Calculated properties

crystal	case	method	remark	result
CHCHCO adsorbed on Ru(0001)	-	rev-vdW-DF2	this method missed its lab check	E_form (ref. CH4(g), H2O(g), H2(g)) 2.67 eV
O interstitial in amorphous InGaZnO4	at a site where it rests at charge 0 as a peroxide ion, with O bonded to In at 2.22 Å, and O bonded to Ga at 1.92 Å, Ga at 2.08 Å, In at 2.39 Å, Fermi level at the conduction band minimum, against ½O2	HSE06 (relaxed in HSE06)	a learned potential made the glass; not checked against measurements, and a related check on crystals missed; one site in one model; includes a lasting rearrangement of the glass	defect formation energy, q = -1 0.24 eV; defect formation energy, q = -2 -1.11 eV
interstitial H near the interfaces of HfO2 over SiO2 on Si(110)	2.7 Å into the amorphous SiO2 from interface 4, the lower (110) face of Si against SiO2, bonded to 1 O at charge +1, bonded to 1 H at charge -1, Fermi level at the VBM of Si, against H2 molecules	HISS	one site in one model; the defect moves or rebonds away from this site; not checked against measurements	formation energy (q = 0) 1.21 eV; formation energy (q = -1) 2.38 eV
Mo(PF3)2 adsorbed on Si-terminated hexagonal MoSi2(10-11)	-	optB88-vdW//rev-vdW-DF2	the same calculation in rev-vdW-DF2 missed its lab check	formation energy w.r.t. Mo(s) + HF(g) + PH3(g) + H2(g) -4.84 eV
SiCl2CH3 surface species on a CoSi2(111) slab with silicon termination	-	rev-vdW-DF2	this method missed its lab check	formation energy relative to CH4(g), SiH4(g), HCl(g) and H2(g) -2.48 eV
PF adsorbed on Al-terminated RuAl(100)	-	rev-vdW-DF2	this method missed its lab check; some starts fell apart, so it may be short-lived	E_form (ref. HF(g), PH3(g), H2(g)) -1.13 eV
incorporated water (one molecule, as H2O or two hydroxyls) in amorphous In-Ga-Zn-O with [In]:[Ga]:[Zn] = 1:1:4	at a site beside a void where it rests at charge 0 as two hydroxyls, with O bonded to Ga at 1.88 Å, Zn at 2.04 Å, Zn at 2.30 Å, and O bonded to Zn at 1.93 Å, Zn at 1.99 Å, Fermi level at the conduction band minimum, against water vapour	r²SCAN	a learned potential made the glass; not checked against measurements, and a related check on crystals missed; without dispersion; one site in one model	defect formation energy, q = 0 -1.09 eV
Ta((CH3)3CN)(HN(CH3)2)(N(CH3)2)2N adsorbed on N-terminated ε-TaN(10-11)	-	RPBE//rev-vdW-DF2	the same calculation in rev-vdW-DF2 missed its lab check	formation energy w.r.t. Ta(s) + CH4(g) + NH3(g) + H2(g) 8.29 eV
CH3CH2CH2 on the Al/Sc-terminated (111) surface of Al3Sc	-	optB88-vdW//rev-vdW-DF2	the same calculation in rev-vdW-DF2 missed its lab check	E_form using CH4 gas and H2 gas as references 1.45 eV
self-trapped holes (a peroxide at charge +2) in amorphous In-Ga-Zn oxide (In:Ga:Zn = 2:1:3)	on atoms within a few Å of an O site at the top of the valence band, originally bonded to Ga at 1.98 Å, Zn at 2.02 Å, In at 2.22 Å, In at 2.30 Å, Fermi level at the conduction band minimum, against the perfect film	r²SCAN	a learned potential made the glass; not checked against measurements, and a related check on crystals missed; one site in one model; the holes would rather be in the valence band	defect formation energy, q = +2 3.04 eV
P adatom on Al/Rh-terminated RhAl(110)	-	rev-vdW-DF2	this method missed its lab check	E_form using PH3 gas and H2 gas as references -0.88 eV
one F atom replacing one O atom in amorphous In-Ga-Zn oxide (In:Ga:Zn atomic ratio 2:2:1)	where the host O had bonds of 1.79 Å to Ga and 2.10 and 2.12 Å to In, Fermi level at the bottom of the conduction band, with respect to 1/2 F2 and 1/2 O2	r²SCAN	a learned potential made the glass; not checked against measurements; one site in one model	defect formation energy, q = +1 -0.78 eV
CH2CH(CH2)O adsorbed on Mo(321)	-	rev-vdW-DF2	this method missed its lab check	E_form (ref. CH4(g), H2O(g), H2(g)) 0.85 eV
interstitial N2 molecule in a-GaZnO with Ga:Zn = 1:1	EF = E_CBM, with respect to N2(g), site bordering a void, geometry at charge 0: N2 molecule, both N atoms without metal bonds	HISS	a learned potential made the glass; not checked against measurements; without dispersion; one site in one model	defect formation energy, q = 0 1.28 eV
one N atom replacing one O atom in amorphous In-Ga-Zn oxide (In:Ga:Zn atomic ratio 4:1:1)	O site originally coordinated by Zn (2.02 Å) and three In (2.16, 2.16, 2.39 Å), EF at the CBM, referenced to ½N2 and ½O2	DD-PBE0	a learned potential made the glass; not checked against measurements, and a related check on crystals missed; one site in one model	defect formation energy, q = +1 5.82 eV; defect formation energy, q = -1 3.81 eV
CH3C(CH3)N surface species on a TaSi2(10-12) slab with silicon termination	-	r²SCAN+rVV10//rev-vdW-DF2	the same calculation in rev-vdW-DF2 missed its lab check	E_form (ref. CH4(g), NH3(g), H2(g)) 1.70 eV
Al adatom on Cu(111)	-	optB88-vdW//rev-vdW-DF2	the same calculation in rev-vdW-DF2 missed its lab check	formation energy referenced to solid Al 0.14 eV
one added water molecule (whole or as two hydroxyls) in amorphous In-Ga oxide (In:Ga = 1:2)	at a site beside a void where it rests at charge 0 as two hydroxyls, with O bonded to Ga at 1.85 Å, Ga at 1.87 Å, and O bonded to In at 2.18 Å, In at 2.22 Å, Ga at 2.25 Å, Fermi level at the conduction band minimum, against water vapour	r²SCAN	a learned potential made the glass; not checked against measurements, and a related check on crystals missed; without dispersion; one site in one model	defect formation energy, q = 0 -0.58 eV
cyclic adsorbate C(CH3)CH2CH2CHCH on the Si termination of HfSi(210) (lattice constants a > c > b)	-	RPBE//rev-vdW-DF2	the same calculation in rev-vdW-DF2 missed its lab check	E_form using CH4 gas and H2 gas as references 6.88 eV
W(110) with adsorbed SiH(CH3)2	-	optB88-vdW//rev-vdW-DF2	the same calculation in rev-vdW-DF2 missed its lab check	E_form (ref. CH4(g), SiH4(g), H2(g)) -1.22 eV
a-HfO2/a-InGaZnO4 interface with a nearby oxygen vacancy	1.4 Å from interface 1 in a-InGaZnO4, coordinated by 1 Ga and 2 Zn, EF at the a-InGaZnO4 VBM, chemical potential referenced to O2 molecules	HSE	one site in one model; includes a wider rearrangement of the stack; the carrier is trapped on other atoms nearby; not converged with the cell's size; not checked against measurements	formation energy (q = +1) -1.13 eV; formation energy (q = 0) 1.49 eV
adsorbed CCHCHCCHC on Rh(111) with preadsorbed I at 3.0 atoms/nm²	slab area 1.01 × 10⁻¹⁴ cm² per cell	RPBE//rev-vdW-DF2	the same calculation in rev-vdW-DF2 missed its lab check on clean surfaces	E_form using CH4 gas and H2 gas as references 8.77 eV; E_ads − E_ads(clean surface), positive if weaker 0.44 eV
F on O's site in amorphous In-Zn oxide (In:Zn = 2:1)	at an O site originally bonded to In at 2.07 Å, In at 2.15 Å, In at 2.23 Å, In at 2.52 Å, Fermi level at the conduction band minimum, against ½F2 and ½O2	HSE06 (relaxed in HSE06)	a learned potential made the glass; not checked against measurements; one site in one model; the ion has left its site, so it's more like an interstitial near a neutral vacancy	defect formation energy, q = -1 0.57 eV
N on O's site in amorphous In-Ga-Zn oxide (In:Ga:Zn = 1:3:2)	at an O site originally bonded to Ga at 1.84 Å, Zn at 1.88 Å, In at 2.22 Å, Fermi level at the conduction band minimum, against ½N2 and ½O2	HISS	a learned potential made the glass; not checked against measurements, and a related check on crystals missed; one site in one model	defect formation energy, q = +1 6.88 eV; defect formation energy, q = -1 2.88 eV